{"formula": "extra Sc atom in fluorosilicate glass (SiOF) with 7% F", "case": "q = +1, mean over supercells", "xc": "r2SCAN", "remark": "the glass is a bond-switching model", "Bader charge of Sc in the initial state of the migration [e]": 2.01, "M_tot (initial state of migration) [μ_B]": 0.0, "first-neighbor distance of Sc at the starting point of the migration path [Å]": 1.82, "elastic strain energy of the glass network at the start of migration [eV]": 8.77}
{"formula": "cubic Sc2O3", "sg": "Ia-3", "case": "complex of a F atom occupying an O lattice site and the O vacancy, charge -1, atom: Sc with 4 O at 2.05 to 2.22 Å and 1 F at 2.55 Å, 2.0 Å from the defect", "xc": "r2SCAN", "remark": "leaves out electrons in basins with no nucleus", "Sc Bader charge q (ground state) [e]": 1.37, "Bader charge difference Δq of Sc (defective minus pristine crystal) [e]": -0.70}